- (010) ordered Hg$_{0.25}$Zn$_{0.75}$S$_{0.25}$Se$_{0.75}$ surface (Cm), slab thickness = 8.0 Å: HSE06 valence band maximum below the vacuum level 6.29 eV
- CsCl-type TiRu, Y substitutional on Ti ($\mathrm{Y_{Ti}}$), sublattice concentration 1/16: HSE06 mean density of states in a window of roughly ±0.4 eV centred on E$_F$ 0.159 states/eV per atom
- ordered ZnSn$_{0.5}$Si$_{0.5}$P$_2$ (I$\bar{4}$), As substitutional on P ($\mathrm{As_{P}}$), sublattice concentration 1/16: r2SCAN energy of substitution 0.17 eV
- ordered Sn$_{0.5}$Si$_2$Ge$_{1.5}$C (Cm), Al substitutional on Si ($\mathrm{Al_{Si}}$) (next to 2 C), sublattice concentration 1/12: r2SCAN mean density of states in a window of roughly ±0.4 eV centred on E$_F$ 0.102 states/eV per atom
- Sn$_2$Ge$_5$C (Pm): r2SCAN formation enthalpy 0.35 eV atom⁻¹
- Ta$_4$Mo$_2$RuCo (R$\bar{3}$m), W substitutional on Mo ($\mathrm{W_{Mo}}$), sublattice concentration 1/8: HSEsol mean density of states in a window of roughly ±0.4 eV centred on E$_F$ 0.288 states/eV per atom, spin polarization near the Fermi level 23.87 %, cell spin magnetic moment 5.271 μB, largest local magnetic moment (spin contribution) 1.830 μB
- AsSeCl (P3m1): r2SCAN+D3(BJ) V/N 23.9 Å3/atom
- Ti$_4$TaC$_4$ (I4/m), neutral interstitial H ($\mathrm{H_{i}}$), relative to the pure elements, supercell of 36 atoms: r2SCAN ΔE$_f$ -0.61 eV
- AlB2-type chromium diboride (P6/mmm), Sn substitutional on Cr ($\mathrm{Sn_{Cr}}$), doped with 12.5% tin: HSE06 mean density of states in a window of roughly ±0.4 eV centred on E$_F$ 0.190 states/eV per atom, spin polarization near the Fermi level 30.97 %, cell spin magnetic moment 16.7 μB, largest local magnetic moment (spin contribution) 2.649 μB
- Nb$_6$Mo$_5$Co (C2/m), neutral vacant Mo site ($\mathrm{Va_{Mo}}$) (site 2 of 3), simulation box of 24 atoms: r2SCAN average outward relaxation of the first-neighbor shell around the defect -0.038 Å, maximum change in position of a host atom 0.046 Å
- Co-åkermanite (Ca$_2$CoSi$_2$O$_7$), In substitutional on Co ($\mathrm{In_{Co}}$), sublattice concentration 1/4: DD-r2SCANH theoretical largest spacing between adjacent energy levels near the Fermi level 2.942 eV, theoretical E$_{LUMO}$ − E$_{HOMO}$ 2.240 eV, cell spin magnetic moment 10 μB, largest local magnetic moment (spin contribution) 2.654 μB
- (10$\bar{1}$0) BaV$_2$CoO$_8$ surface (P$\bar{3}$), slab thickness = 4.5 Å: PBEsol+DMFT largest persistent d-electron local moment in the paramagnet 1.047 μB, max. instantaneous d moment 1.587 μB
- MgIn2 (I4/mmm), Pb substituting for Mg, 1 in 9: LDA mean density of states in a window of roughly ±0.4 eV centred on E$_F$ 0.431 states/eV per atom
- Sc$_4$Ru$_2$NiGa (R$\bar{3}$m): r2SCAN mean density of states in a window of roughly ±0.4 eV centred on E$_F$ 0.491 states/eV per atom
- (100) Pb$_3$SnSe$_4$ surface (I4/mmm), slab thickness = 12.1 Å: HISS theoretical band gap 1.37 eV
- ordered Mg$_{0.25}$Cd$_{0.25}$Zn$_{0.5}$Te (R3m), neutral antisite Cd on the Zn sublattice ($\mathrm{Cd_{Zn}}$) (site 1 of 2), simulation box of 32 atoms: GW (G0W0 from r2SCAN) theoretical largest spacing between adjacent energy levels near the Fermi level 2.042 eV, theoretical E$_{LUMO}$ − E$_{HOMO}$ 2.042 eV
- (100) Ba$_2$InTe$_4$ surface (P2$_1$/m), slab thickness = 7.8 Å: r2SCAN+SOC surface energy 0.39 J m-2
- La3Ti2N6, (101) film, about 8 Å thick (on the ordered crystal's own axes), with Cr for the outermost Ti: HISS net magnetic moment μ 0.09 Bohr magnetons per atom
- ZrPdSi (P$\bar{6}$2m): r2SCAN formation enthalpy -1.00 eV atom⁻¹
- LaPt2SnP (Cmme), As substituting for P, 1 in 6: r2SCAN cell length a 6.408 Å, unit-cell parameter b 6.404 Å, cell length c 10.05 Å, average bond length at the dopant site (4 nearest neighbors) 2.548 Å, volumetric strain based on volume per atom 0.760 %
- (11$\bar{2}$0) TiCuAl$_2$ surface (R$\bar{3}$m), slab thickness = 4.2 Å: HSE06 (remark: doubtful: it includes the strain energy of another functional's geometry) surface energy 1.36 J m-2
- MgZn3Sn2O8 (C2/m), neutral Zn vacancy (6-fold site), 28-atom cell: PBEsol cell spin magnetic moment 2 μB, largest local magnetic moment (spin contribution) 0.214 μB
- VCo$_4$Al$_5$ (P4/mmm): PET-OMat-S (machine-learned potential) V/N 12.2 Å3/atom
- Ta2NbC3 (Cmcm), (001) surface, 8.9 Å film: PBEsol surface energy 1.81 J m-2
- wolframite indium tantalate (P2/c): r2SCAN B$_0$ 190 GPa [measured: bulk modulus 179 GPa (wolframite)]
- hexagonal diamond silicon (P6$_3$/mmc), substitutional Co ($\mathrm{Co_{Si}}$), sublattice concentration 1/36: PBEsol (remark: doubtful: the moment doesn't fit the electron count, so bands are partly filled on this k-mesh) cell spin magnetic moment 0.500 μB, largest local magnetic moment (spin contribution) 0.222 μB
- La$_8$As$_3$Se$_5$ (R$\bar{3}$m), Br substitutional on Se ($\mathrm{Br_{Se}}$) (site 1 of 3), sublattice concentration 1/10: r2SCAN+rVV10+SOC (remark: doubtful: it includes the strain energy of another functional's geometry) energy of substitution 1.11 eV
- Sr3La4O9 (R3), neutral Sr-on-La antisite (site 2 of 4), 32-atom cell: B3LYP (remark: doubtful: the k-mesh, or the interpolation on it, may be too coarse) theoretical largest spacing between adjacent energy levels near the Fermi level 4.342 eV
- (001) cotunnite-type manganese difluoride surface, slab thickness = 13.7 Å: HSE06 (remark: not the ground state) mean distance to the closest neighbouring atom 2.062 Å, vertical distance between the film's topmost and bottommost nuclei 14.91 Å, minimum nearest-neighbour distance 2.060 Å
- (100) Ag$_2$In$_2$Sn surface (P4/mbm), slab thickness = 16.4 Å: PBEsol (remark: doubtful) mean density of states in a window of roughly ±0.2 eV centred on E$_F$ 0.370 states/eV per atom
- (100) ordered Cd$_{0.8}$Hg$_{0.2}$S$_{0.2}$Se$_{0.8}$ surface (Imm2), slab thickness = 4.3 Å: HSE06 theoretical band gap 2.46 eV
- Au2InSn (Pmmn): PBEsol softest optical mode frequency at q = 0 (negative if unstable) 31.93 cm⁻¹